Computed values

Ta2CoCu [#123] by r2SCAN => average DOS within approximately ±0.2 eV of the Fermi level 0.879 states/eV per atom, average vF 4.209 10⁵ m/s
Zr4Ti2NbN7 [#166], -0.5% biaxial strain in the (0001) plane by PBE => average DOS within approximately ±0.4 eV of the Fermi level 0.393 states/eV per atom, E(ε) − E(0) 0.732 meV per atom, average in-plane stress (tensile positive) -2.152 GPa
NbWCo6 [#187] by PBEsol => lattice parameter along the a axis 5.066 angstrom, cell parameter along the c axis 4.062 angstrom, mass density 11.59 g/cm3, average nearest-neighbor distance 2.452 angstrom, minimum first-shell distance around Nb 2.534 angstrom, distance from Nb to its farthest first-shell neighbor 2.548 angstrom
LiAuI4 [#14], +0.5% biaxial strain in the (001) plane by PBE+D3(BJ) => distance from Au to its farthest first-shell neighbor 2.691 angstrom, out-of-plane strain normal to (001) -0.448 %
Be3MgO4 [I-42m] by MACE-MPA-0 (machine-learned potential) => shear modulus (VRH average) 95.61 GPa, isotropic Young's modulus in the Voigt–Reuss–Hill (VRH) scheme 242.1 GPa, c11 272.7 GPa, c12 133.3 GPa, c13 134.4 GPa, c33 215.3 GPa
ordered Mg0.5Zn0.5O [#166], +1.5% uniaxial strain along [11-20] by PBEsol => wavenumber of the lowest-lying optical phonon at the Brillouin zone centre (negative if imaginary) 105.4 1/cm, average electronic part of the relative permittivity 4.127, orientationally averaged refractive index in the long-wavelength limit 2.031
ordered Ta0.5Nb0.5C [#187], +1.5% biaxial strain in the (0001) plane by PBE => out-of-plane strain normal to (0001) -0.561 %
ordered Ge0.75Si0.25 [#187], +2% uniaxial strain along [0001], other dimensions held by HSE06 => computed smallest valence-to-conduction band gap at the same k-point 1.009 eV
BiSbTe3 [Immm] by PBE => E_f -0.04 eV/atom
Zr3Ti4N7 [#71], -3% biaxial strain in the (100) plane, other dimensions held by PBE => average nearest-neighbor distance 2.120 angstrom, minimum first-shell distance around Ti 2.096 angstrom, distance from Ti to its farthest first-shell neighbor 2.173 angstrom
CdSeO3 [#62], +2.4% biaxial strain in the (010) plane, other dimensions held by PBEsol => computed E_gap 3.09 eV
CdSnSSe [#123] by PBE => average DOS within approximately ±0.2 eV of the Fermi level 0.183 states/eV per atom, average vF 7.235 10⁵ m/s